DFT results

Calculations on the (001) surface of KCN in Pmmn (15.8 Å film) with PBEsol+D3(BJ) (remark: doubtful: it includes the strain energy of another functional's geometry) yield a γ_surf of 0.39 J m⁻².
Measurements on Li (phase not stated) find a work function of 2.9 eV (polycrystal, flagged as not well substantiated, field emission). With r²SCAN+D4, we obtain for the (0001) surface of 9R Li in R-3m (7.4 Å film) a WF of 3.43 eV.
With HISS, we obtain for a Zr_Ca center (18-fold site) in Au9Ca3Sn2 in No. 12 (1/6 substitution) a density of states within about 0.4 eV of the Fermi energy of 0.346 states/eV per atom.
With r²SCAN+SOC, we obtain for a neutral Sc_Ag center (next to 11 Ag and 1 Sc) in Ag8Sc in No. 139 (Ag-rich environment, 27 atoms per supercell) (remark: doubtful: it includes the strain energy of another functional's geometry) a defect formation energy of 0.04 eV.
Calculations on a neutral Al_Ti center (16-fold site) in Al7Ti6 in No. 166 (Ti-rich environment, 52 atoms per supercell) with hybrid DFT (HSE06) (remark: doubtful: it includes the strain energy of another functional's geometry) yield a defect formation energy of 2.14 eV.
With hybrid DFT (HSE06), we obtain for Hf substituting for Ca in Ca2LaAl9 in R-3m (1 in 8) a ΔE_sub of 0.45 eV.
Calculations on Cs2SiH6 in Fm-3m with DFT (LDA) yield a CBM effective mass of 0.43 m0.
With hybrid DFT (HSE06), we obtain for CdMg2O4Zn in No. 8 a length of lattice vector a of 12.11 Å, a length of lattice vector b of 3.336 Å, a c of 5.806 Å, a crystal density of 4.667 g cm⁻³, a mean nearest-neighbour distance of 1.999 Å and a conventional unit-cell parameter β of 118.2 °.
Calculations on a Ni_Ru center in Ru in No. 225 (1/27 substitution) with PET-OMat-S (machine-learned potential) yield a ΔE_sub of 0.16 eV.
With hybrid DFT (HSE06), we obtain for a Sc_Y center (next to 3 As and 3 Te) in AsTe2Y3 in No. 164 (1/12 substitution) (remark: doubtful: it includes the strain energy of another functional's geometry) a ΔE_sub of 0.64 eV.
With TM, we obtain for the PtRh2 (0001) surface in No. 164 (thickness t = 6.6 Å) a γ_surf of 2.84 J m⁻².
Calculations on the (010) surface of BaAsF in C2/m (6.7 Å film) with DFT (r2SCAN) yield a mean nearest-neighbour distance of 2.542 Å, a z_max − z_min of the slab's atomic positions of 4.321 Å and a minimum interatomic distance of 2.485 Å.
With DFT (PBEsol), we obtain for Hf substituting for Mo (next to 8 Mo) in Ta3Mo5 in Im-3m (1 in 20) a density of states within about 0.4 eV of the Fermi energy of 0.634 states/eV per atom.
With DFT (PBEsol), we obtain for a neutral V_Ir center (site 1 of 2) in Ir6MoRh in No. 187 (24-atom supercell, elemental reference states) a defect formation energy of 1.93 eV.
With hybrid DFT (HSE06), we obtain for Hg3MgTe4 in No. 121 a calculated widest gap in the density of states around EF of 0.753 eV and a calculated E_LUMO − E_HOMO of 0.753 eV.
Calculations on Hf4S5Se3 in P3m1 with HISS yield a calculated widest gap in the density of states around EF of 1.741 eV and a calculated E_LUMO − E_HOMO of 1.741 eV.
Calculations on a neutral V_Y center (site 2 of 2) in InN8Sc5Y2 in No. 123 (32-atom supercell, elemental reference states) with PET-OMAD-S (machine-learned potential) yield a defect formation energy of 9.16 eV.
Calculations on the Co4Ni3 (0001) surface in No. 176 (thickness t = 5.9 Å) with DFT (PBEsol) yield a total magnetic moment per atom of 1.28 μ_B/atom.
With DFT (LDA), we obtain for S10Sn4Zr in No. 12 a hole conductivity effective mass (directional harmonic mean) of 0.523 m0.
Calculations on an In_Cu center in stannite Cu2SiTe4Zn (1/8 substitution) with hybrid DFT (HSE06) (remark: doubtful) yield a ΔE_sub of 2.07 eV.
Calculations on a Li_Mg center in LaMgNi4 in No. 216 (1/4 substitution) with SCAN (remark: doubtful: it includes the strain energy of another functional's geometry) yield a ΔE_sub of 0.15 eV.
Calculations on an Au_Co center (next to 6 Co and 6 Ru) in Co2IrRu2 in No. 160 (25% Au doping) with DFT (r2SCAN) yield a density of states within about 0.4 eV of the Fermi energy of 1.007 states/eV per atom, a spin polarization near the Fermi level of -10.59 % and a highest spin moment of any atom of 2.053 μB.
With DFT (PBEsol), we obtain for a neutral V_U center in AuSb2U in No. 129 (32-atom supercell) a density of states within about 0.4 eV of the Fermi energy of 1.529 states/eV per atom, a spin polarization near the Fermi level of 11.54 %, a total spin moment per cell of 3.299 μB and a highest spin moment of any atom of 2.127 μB.
Calculations on the (110) surface of Pt2NiAg in P4/mmm (5.8 Å film) with DFT (PBEsol) yield a density of states within about 0.2 eV of the Fermi energy of 1.504 states/eV per atom, a spin polarization near the Fermi level of -50.32 % and a highest spin moment of any atom of 0.801 μB.